First-principles data

crystal & space group & case & functional & remark & result \\
\hline
Ge1 La1 O5 Sc1 & C2/c & free holes & HSE06 with spin–orbit coupling & - & maximum S²σ/τ at room temperature 18 ×10¹⁰ W/(m K² s); maximum S²σ/τ at 600 K 30 ×10¹⁰ W/(m K² s); maximum S²σ/τ at 900 K 30 ×10¹⁰ W/(m K² s) \\
rhombohedral barium hexafluorostannate & R3̄ & valence-band holes & r²SCAN with spin–orbit coupling & The holes are so heavy that they may hop rather than move in bands, which the calculation assumes & thermoelectric power at 900 K and a carrier density of 1e+18 cm⁻³ 959 μV K⁻¹; thermoelectric power at 900 K and a carrier density of 1e+19 cm⁻³ 761 μV K⁻¹; thermoelectric power at 900 K and a carrier density of 1e+20 cm⁻³ 562 μV K⁻¹; thermoelectric power at 900 K and a carrier density of 1e+21 cm⁻³ 364 μV K⁻¹ \\
Nb2 Pd1 S5 & C2/m & - & r²SCAN with spin–orbit coupling & The undoped crystal's own electrons and holes change the coefficient by 10 μV/K or more up to 10²¹ per cm³ at 300 K, up to 10²¹ at 600 K and up to 10²¹ at 900 K, and the second set's often at heavier doping and lower temperature too. Those values, of which some even have their sign reversed, hang on the overlap, and on giving electrons and holes the same relaxation time. r2SCAN can close a real gap. HSE06 gives these bands no gap & intrinsic Seebeck coefficient at room temperature with DOS scattering -87 μV K⁻¹; intrinsic Seebeck coefficient at 600 K with DOS scattering -58 μV K⁻¹; intrinsic Seebeck coefficient at 900 K with DOS scattering -48 μV K⁻¹ \\
Ga1 H5 Sr1 & Pnma & - & r2SCAN & - & formation energy from the elements -0.30 eV/atom \\
LaTa3O9 & Pnma & - & r2SCAN & without LO-TO splitting & maximum zone-center phonon frequency (no LO-TO splitting) 906 cm⁻¹ \\
Ca3GeO & Pnma & at 600 K & r2SCAN & - & frequency at which the normalised accumulated lattice thermal conductivity reaches 50% 98 cm⁻¹; frequency at which the normalised accumulated lattice thermal conductivity reaches 90% 299 cm⁻¹ \\
Al2 Ga1 N3 & Cc & - & r2SCAN & - & constant-volume specific heat capacity at 298 K 0.569 kJ/(kg K) \\
S2 Se1 Sr6 Te3 & C2/m & free holes & HSE06 with spin–orbit coupling & - & thermoelectric power at room temperature and a carrier density of 1e+18 cm⁻³ 402 μV K⁻¹; thermoelectric power at room temperature and a carrier density of 1e+19 cm⁻³ 213 μV K⁻¹; thermoelectric power at room temperature and a carrier density of 1e+20 cm⁻³ 77 μV K⁻¹; thermoelectric power at room temperature and a carrier density of 1e+21 cm⁻³ 33 μV K⁻¹ \\
Ba1 In2 Te4 & P4/nbm & for T = 300 K & r²SCAN+rVV10 & - & frequency at which the normalised accumulated lattice thermal conductivity reaches 50% 26 cm⁻¹; frequency at which the normalised accumulated lattice thermal conductivity reaches 90% 80 cm⁻¹ \\
Ge1 Na2 Zn1 & Cmcm & - & HSE06 with spin–orbit coupling & - & undoped thermopower at room temperature with ∇T along c -79 μV K⁻¹; undoped thermopower at 600 K with ∇T along c -103 μV K⁻¹; undoped thermopower at 900 K with ∇T along c -119 μV K⁻¹ \\
As1 P1 & R$\bar{3}$m & - & r²SCAN+rVV10 & - & max. phonon frequency 382 cm⁻¹; phonon band center 213 cm⁻¹; T$_{D}$ derived from the average phonon frequency 409 K; largest gap in the phonon spectrum 91 cm⁻¹; zero-point energy 39.6 meV/atom; constant-volume specific heat capacity at 298 K 0.425 kJ/(kg K) \\
Mg1 O6 Pd1 Te1 & P$\bar{3}$1c & for T = 300 K & r2SCAN & - & phonon thermal conductivity along the a axis 22 W/(m·K); κ$_{L}$ along b 22 W/(m·K); κ$_{lat}$ (c axis) 6.1 W/(m·K) \\
Ba3 O18 P4 V2 & P$\bar{1}$ & for T = 300 K & r2SCAN & - & frequency at which the normalised accumulated lattice thermal conductivity reaches 50% 63 cm⁻¹; frequency at which the normalised accumulated lattice thermal conductivity reaches 90% 410 cm⁻¹ \\
Na2 O6 Sn1 Te1 & P2$_{1}$/c & - & r2SCAN & - & mean phonon frequency ⟨ω⟩ for Na atoms 211 cm⁻¹; mean phonon frequency ⟨ω⟩ for Sn atoms 214 cm⁻¹; mean phonon frequency ⟨ω⟩ for Te atoms 266 cm⁻¹; mean phonon frequency ⟨ω⟩ for O atoms 438 cm⁻¹ \\
CsCl-type CsI & Pm-3m & - & r²SCAN+rVV10 & - & mean phonon frequency ⟨ω⟩ for Cs atoms 51 cm⁻¹; mean phonon frequency ⟨ω⟩ for I atoms 57 cm⁻¹ \\
C$_{8}$H$_{10}$K$_{4}$O$_{13}$ & C2 & free holes & r²SCAN with spin–orbit coupling & The holes are so heavy that they may hop rather than move in bands, which the calculation assumes & thermoelectric power at room temperature and a carrier density of 1e+18 cm⁻³ 711 μV K⁻¹; thermoelectric power at room temperature and a carrier density of 1e+19 cm⁻³ 512 μV K⁻¹; thermoelectric power at room temperature and a carrier density of 1e+20 cm⁻³ 314 μV K⁻¹; thermoelectric power at room temperature and a carrier density of 1e+21 cm⁻³ 117 μV K⁻¹ \\